Computed values

Calculations on YC (Pna21) with r²SCAN+rVV10 yield a density of 4.86 g/cm³, an energy above competing phases of 45 meV/atom, a cohesive energy of 6.46 eV/atom and a states at Fermi level of 0.29 per eV per atom.
Calculations on Zn2BeIn4Te9 (C2) with r²SCAN+rVV10 yield a net moment of 0.00 μB per atom.
With the RPA on the bulk modulus (on r²SCAN's orbitals), we obtain for ScTi4Al15 (I4/m) a bulk modulus by the RPA of 97 GPa.
Calculations on Ba2Fe3IrAs4 (P4/nmm) with DFT (r2SCAN) yield a bulk modulus of 69 GPa.
Calculations on Gd2PdAuSe5 (C2/m) with r²SCAN+rVV10 yield an energy of formation of -1.17 eV per atom.
With a fit to the RPA's screening (on r²SCAN's bands), we obtain for AlPO4 (I41/amd) an inverse range of the screening of 1.54 Å⁻¹.
With DFT (r2SCAN), we obtain for ScMnC2 (P63/mmc) a density of 4.84 g/cm³, an energy above competing phases of 6 meV/atom, a cohesive energy of 6.00 eV/atom and a states at Fermi level of 0.28 per eV per atom.
With DFT (r2SCAN), we obtain for K2ReCl2F4 (I4/mmm) an energy of formation of -2.32 eV per atom.
With DFT (r2SCAN), we obtain for HfTiMn3Si (R3m) a bulk modulus of 107 GPa.
Calculations on Mn2Pd2Be (Immm) with DFT (r2SCAN) yield a net moment of 0.00 μB per atom.
Calculations on BaFeTaO5 (R-3m) with r²SCAN+U yield an energy of formation of -2.84 eV per atom.
Calculations on Zn2Ti3O8 (P21/c) with DFT (r2SCAN) yield an energy of formation of -2.71 eV per atom.
Calculations on AlTaO4 (C2/m) with DFT (r2SCAN) yield a net moment of 0.00 μB per atom.
With hybrid DFT (HSE06), we obtain for BiNbO4 (P21) a theoretical band gap of 3.97 eV. Experiment gives BiNbO4 (phase not stated) a band gap of 2.6 eV.
With DFT (r2SCAN), we obtain for Er2Fe15Co2 (R-3m) a density of 8.35 g/cm³ and a states at Fermi level of 0.49 per eV per atom.
With DFT (r2SCAN), we obtain for LuHfCo4 (F-43m) a largest atomic moment of 1.39 μB, a magnetisation of 0.57 T, a size of the spin polarisation at Fermi level of 38 % and a lead of parallel spins over the best other order of 54 meV per magnetic atom.
With DFT (r2SCAN), we obtain for VNiB (Pnma) a density of 7.09 g/cm³, an energy above competing phases of 37 meV/atom, a cohesive energy of 5.75 eV/atom and a states at Fermi level of 0.19 per eV per atom.
With DFT (r2SCAN), we obtain for Cu2SiO3 (Cmcm) a net moment of 0.00 μB per atom.
With DFT (r2SCAN), we obtain for the Na3HgBiO (101) surface (Cmcm) (remark: perhaps lowered by a distortion) a surface energy of 0.35 J/m².
With r²SCAN+rVV10, we obtain for the MgMo3Co4Ge4 (210) surface (P-43m) (no spin) a surface energy of 2.76 J/m².
Calculations on KTaO3 (Pm-3m) with DFT (PBEsol) yield a net moment of 0.00 μB per atom.
Calculations on CrBi3As (P1) with r²SCAN+rVV10 yield a volume of 27.9 Å³ per atom.
Calculations on NbIrCu (Pnma) with DFT (r2SCAN) yield a density of 12.97 g/cm³, an energy above competing phases of 79 meV/atom, a cohesive energy of 6.13 eV/atom and a states at Fermi level of 0.24 per eV per atom.
Calculations on HfRe6Tc6MnB6 (P3m1) with a learned potential, on a structure that the potential relaxed and DFT didn't yield a volume by a learned potential, on a structure that it relaxed and DFT didn't of 11.87 Å³ per atom, a formation energy by a learned potential, on a structure that it relaxed and DFT didn't of -0.268 eV per atom and an energy above rivals by a learned potential, on a structure that it relaxed and DFT didn't of 93 meV per atom.